Compound, Symmetry, Case, Method, Remark, Result
YPt3, Pm-3m, with the lattice vectors of YSn3, LDA (VWN), doubtful, mean magnitude of the group velocity on the Fermi surface 2.837 10⁵ m/s
D022 trinickel aluminide, -, -, MS1, -, mean magnitude of the group velocity on the Fermi surface 1.814 10⁵ m/s
CaAl2, R-3m, -, LAK, doubtful, mean magnitude of the group velocity on the Fermi surface 8.361 10⁵ m/s
TiMoRu2, P4/mmm, +0.8% biaxial strain in the (100) plane, DFT (r2SCAN), -, mean magnitude of the group velocity on the Fermi surface 4.527 10⁵ m/s; strain energy 2.456 meV per atom; mean in-plane normal stress in the tension-positive convention 3.723 GPa
MgSc2Rh, P4/mmm, with the lattice vectors of MgSc2Co, DFT (r2SCAN), doubtful, mean magnitude of the group velocity on the Fermi surface 3.041 10⁵ m/s
ordered PbTe0.5Se0.5, P4/mmm, -, r2SCAN+rVV10, doubtful, mean magnitude of the group velocity on the Fermi surface 3.814 10⁵ m/s
ScWB2, Amm2, -, DFT (PBEsol), doubtful, mean magnitude of the group velocity on the Fermi surface 4.760 10⁵ m/s
hcp Hf, P63/mmc, -, DFT (PBEsol), doubtful, mean magnitude of the group velocity on the Fermi surface 3.507 10⁵ m/s
In2PSb, P-4m2, at 1.5 GPa, r2SCAN+SOC, -, mean magnitude of the group velocity on the Fermi surface 10.28 10⁵ m/s
Fe3Pt, P4/mmm, -, SCAN, doubtful, mean magnitude of the group velocity on the Fermi surface 3.051 10⁵ m/s
yttrium bismuthide (YBi), Pm-3m, with the lattice vectors of ScBi, DFT (r2SCAN), doubtful, mean magnitude of the group velocity on the Fermi surface 3.480 10⁵ m/s
MgIn, C2/m, -, DFT (PBEsol), doubtful, mean magnitude of the group velocity on the Fermi surface 11.16 10⁵ m/s